Calculated properties

Calculations on the (0 0 1) facet of Pt3Au (C2/c, No. 15) (4.6 Å thick film) with PBE yield an electronic density of states near the Fermi level (within about 0.2 eV) of 1.482 states/eV per atom.

Calculations on the (1 0 0) facet of AgCuIn4 (I422, No. 97) (13.5 Å thick film) with r2SCAN yield an electronic density of states near the Fermi level (within about 0.2 eV) of 0.380 states/eV per atom.

With LDA, we obtain for the (11-20) facet of NbP (P-6m2, No. 187) (8.3 Å thick film) an electronic density of states near the Fermi level (within about 0.2 eV) of 0.559 states/eV per atom.

Calculations on the (11-20) facet of PtAg (P-6m2, No. 187) (7.0 Å thick film) with PBEsol+SOC yield an electronic density of states near the Fermi level (within about 0.2 eV) of 0.647 states/eV per atom.

With PBE, we obtain for the (0 1 0) facet of SiC (Cm, No. 8) (4.2 Å thick film) an electronic density of states near the Fermi level (within about 0.2 eV) of 0.195 states/eV per atom.

Calculations on rutile MoO2 with PBE (remark: doubtful) yield an electronic density of states near the Fermi level (within about 0.2 eV) of 0.304 states/eV per atom, a spin polarization near the Fermi level of 67.96 % and a largest atomic spin magnetic moment of 1.146 Bohr magnetons.

With LDA, we obtain for hcp Pb an electronic density of states near the Fermi level (within about 0.2 eV) of 0.550 states/eV per atom and a Fermi velocity averaged over the Fermi surface of 10.35 10⁵ m/s.

With optB88-vdW, we obtain for a (110) film of Hf2Au (about 9 Å thick, with Zn for the outermost Au) an electronic density of states near the Fermi level (within about 0.2 eV) of 1.388 states/eV per atom.

Calculations on the (0001) surface of hcp Ir (P63/mmc) (11.1 Å film) with PBE yield an electronic density of states near the Fermi level (within about 0.2 eV) of 1.141 states/eV per atom.

Calculations on the (0001) surface of alpha-Ti (P63/mmc) (7.0 Å film) with PBEsol yield an electronic density of states near the Fermi level (within about 0.2 eV) of 2.077 states/eV per atom.

With PBEsol, we obtain for a (111)-oriented film of MgAg3 (about 7 Å thick, with lead in place of the outermost magnesium) (remark: doubtful) an electronic density of states near the Fermi level (within about 0.2 eV) of 0.348 states/eV per atom.

Calculations on a (11-20) film of CrNbC2 (about 7 Å thick (on the ordered crystal's own axes)) with revPBE (remark: doubtful) yield an electronic density of states near the Fermi level (within about 0.2 eV) of 0.835 states/eV per atom.

Calculations on AgSb2AlSe5 (P3m1, No. 156) with optB88-vdW yield an electronic density of states near the Fermi level (within about 0.2 eV) of 0.149 states/eV per atom.

Calculations on the (1 0 0) facet of SrNi2Ge2 (I4/mmm, No. 139) (8.4 Å thick film) with PBEsol yield an electronic density of states near the Fermi level (within about 0.2 eV) of 0.584 states/eV per atom.

Calculations on NiO (Fm-3m) with PBEsol (remark: doubtful) yield an electronic density of states near the Fermi level (within about 0.2 eV) of 0.929 states/eV per atom.

With PBE, we obtain for the (0 0 1) facet of CePtSi2 (Cmcm, No. 63) (8.5 Å thick film) (remark: doubtful) an electronic density of states near the Fermi level (within about 0.2 eV) of 1.524 states/eV per atom and a spin polarization near the Fermi level of 9.35 %.

Calculations on Mg2Zn (C2/m, No. 12) with PBEsol yield an electronic density of states near the Fermi level (within about 0.2 eV) of 0.355 states/eV per atom.

With PW91, we obtain for the (0 0 1) facet of Rh (11.5 Å thick film) an electronic density of states near the Fermi level (within about 0.2 eV) of 1.527 states/eV per atom.

Calculations on the (1 0 0) facet of LaAgAl3 (I4mm, No. 107) (13.1 Å thick film) with r2SCAN+SOC (remark: doubtful) yield an electronic density of states near the Fermi level (within about 0.2 eV) of 0.407 states/eV per atom.

With PBEsol, we obtain for a (10-10)-oriented film of NiAs (about 9 Å thick, with antimony in place of the outermost arsenic) an electronic density of states near the Fermi level (within about 0.2 eV) of 0.701 states/eV per atom.

With LDA (VWN), we obtain for HfNbCN (P4/mmm, No. 123) an electronic density of states near the Fermi level (within about 0.2 eV) of 0.365 states/eV per atom and a Fermi velocity averaged over the Fermi surface of 7.748 10⁵ m/s.

Calculations on the (1 1 0) facet of NaCl-type SnAs (8.1 Å thick film) with PBEsol (remark: doubtful) yield an electronic density of states near the Fermi level (within about 0.2 eV) of 0.550 states/eV per atom.

Calculations on the (0 0 1) facet of B20-type MnGe (7.0 Å thick film) with rSCAN yield an electronic density of states near the Fermi level (within about 0.2 eV) of 0.592 states/eV per atom, a spin polarization near the Fermi level of -30.88 % and a largest atomic spin magnetic moment of 3.352 Bohr magnetons.

With revPBE, we obtain for a (001)-oriented film of CdO (about 7 Å thick, with copper in place of the outermost cadmium) (remark: doubtful: a missing or small moment may come from starting with too little spin, or none) an electronic density of states near the Fermi level (within about 0.2 eV) of 0.997 states/eV per atom and a largest atomic spin magnetic moment of 0.000 Bohr magnetons.

Calculations on the (1 1 1) facet of L12 VPt3 (4.5 Å thick film) with LDA yield an electronic density of states near the Fermi level (within about 0.2 eV) of 1.041 states/eV per atom and a largest atomic spin magnetic moment of 0.000 Bohr magnetons.

Calculations on the (0 1 0) facet of SnPbSi3CGe4 (Cm, No. 8) (5.8 Å thick film) with PW91 yield an electronic density of states near the Fermi level (within about 0.2 eV) of 0.420 states/eV per atom.

With LDA, we obtain for the (11-20) facet of ordered InP0.5As0.5 (R-3m, No. 166) (3.9 Å thick film) an electronic density of states near the Fermi level (within about 0.2 eV) of 0.266 states/eV per atom.

With WC, we obtain for the (11-20) facet of TiTaC2 (R-3m, No. 166) (9.3 Å thick film) an electronic density of states near the Fermi level (within about 0.2 eV) of 0.370 states/eV per atom.

With vdW-DF-C09, we obtain for the (1 0 0) facet of D022 NbNi3 (3.6 Å thick film) an electronic density of states near the Fermi level (within about 0.2 eV) of 1.450 states/eV per atom.

With PBE, we obtain for the (11-20) facet of WC-type MoP (11.3 Å thick film) an electronic density of states near the Fermi level (within about 0.2 eV) of 0.748 states/eV per atom.

Calculations on Au3In2Ga4 (P-3m1, No. 164) with PBE+D3(BJ) yield an electronic density of states near the Fermi level (within about 0.2 eV) of 0.323 states/eV per atom.

With PBEsol, we obtain for CsCl-type CoFe an electronic density of states near the Fermi level (within about 0.2 eV) of 0.677 states/eV per atom, a Fermi velocity averaged over the Fermi surface of 4.009 10⁵ m/s, a spin polarization near the Fermi level of -55.24 % and a largest atomic spin magnetic moment of 2.766 Bohr magnetons. When it is measured, the ordered moment is 3 μB (CuZn type, for Fe, ordered state).